Simulation summary

reaction cyclo[C(CH2CH3)CH2CH2CHCH]* → EtCpH* + H* on Ir(111), EtCpH: 1-ethylcyclopentadiene; optB88-vdW//rev-vdW-DF2 (remark: the same calculation in rev-vdW-DF2 missed its lab check); activation energy from the adsorbed reactant: 0.39 eV
*CH4 → *CH3 + *H over Mo(111); optB88-vdW//rev-vdW-DF2 (remark: the same calculation in rev-vdW-DF2 missed its lab check); activation energy from the adsorbed reactant: 0.70 eV; apparent activation energy relative to the gas-phase reactant: 0.50 eV
the reaction N2H4* → NH2NH* + H* on Ru(0001) precovered with 5.9 NH per nm², 1.02 nm² cell; r²SCAN+rVV10//rev-vdW-DF2 (remark: the same calculation in rev-vdW-DF2 missed its lab check on clean surfaces' barriers); activation energy from the adsorbed reactant: 0.75 eV; transition-state energy relative to the separately adsorbed products: 1.38 eV; coverage-induced shift of the transition-state energy from its clean-surface value, both relative to the gas phase: 0.35 eV
the reaction CO2* → CO* + O* on Si-terminated hexagonal MoSi2(10-11); rev-vdW-DF2 (remark: this method missed its lab check); activation energy from the adsorbed reactant: 0.40 eV; apparent activation energy relative to the gas-phase reactant: -0.23 eV
the reaction CH3NH2* → CH2NH2* + H* on Ni/Si-terminated NiSi(111); rev-vdW-DF2 (remark: this method missed its lab check; a much lower path may exist); activation energy from the adsorbed reactant: 1.74 eV; apparent activation energy relative to the gas-phase reactant: 0.27 eV
*CHCHCHCHCHCH → *CHCHCHCHCHC + *H over Rh(111); r²SCAN+rVV10//rev-vdW-DF2 (remark: the same calculation in rev-vdW-DF2 missed its lab check; the slab's lower magnetic state isn't used); activation energy from the adsorbed reactant: 0.33 eV